At the HSE06 level, a sheet of AlB₂N₃ (P6₃/mcm) (number of layers: 1) shows an electron affinity of 1.30 eV.
According to HSE12s, the (100) surface of MgCd4S3Te2 (I-4m2) (8.6 Å film) has an electron affinity of 3.81 eV.
At the PBEsol level, the FrI₃Zn (110) surface (Cmc2₁) (thickness t = 14.5 Å) shows an electron affinity of 2.26 eV.
According to HSE06, the CKNSe (010) surface (P2₁/c) (thickness t = 7.5 Å) has an electron affinity of 1.45 eV.